cubic AuSnBi (space group F-43m, no. 216) by DFT (LDA) → enthalpy of formation -0.07 eV/atom
monoclinic AgH3NI (space group P2_1/m, no. 11) by r2SCAN+D3(BJ) (remark: doubtful: it includes the strain energy of another functional's geometry) → enthalpy of formation -0.42 eV/atom
tetragonal BaCu2P2 (space group I4/mmm, no. 139) by AM05 (remark: doubtful: it includes the strain energy of another functional's geometry) → enthalpy of formation -0.56 eV/atom
orthorhombic LaScSe2O2 (space group Aea2, no. 41) by r2SCAN+D3(BJ)-ATM → enthalpy of formation -2.67 eV/atom
orthorhombic Pt2PdAl (space group Fmmm, no. 69) by DFT-PBEsol → enthalpy of formation -0.70 eV/atom
tetragonal Ti2W (space group I4/mmm, no. 139) by RPA@r2SCAN → enthalpy of formation 0.10 eV/atom
rhombohedral Pb4CdSe2Te3 (space group R3m, no. 160) by r2SCAN-L → enthalpy of formation -0.54 eV/atom
hexagonal PtZn3 (space group P6_3/mmc, no. 194) by DFT-PBEsol → enthalpy of formation -0.36 eV/atom
tetragonal Ca2In (space group I4/mmm, no. 139) by rSCAN → enthalpy of formation -0.40 eV/atom
tetragonal CuAl4Si (space group I4_1/amd, no. 141) by DFT (LDA) (remark: doubtful: it includes the strain energy of another functional's geometry) → enthalpy of formation -0.06 eV/atom
InGa2AlP4 (space group R3m) by PET-MAD-S 1.6 (machine-learned potential) → enthalpy of formation -0.51 eV/atom
trigonal MgTlSbCl6 (space group P312, no. 149) by hybrid DFT (HSE06) → enthalpy of formation -1.32 eV/atom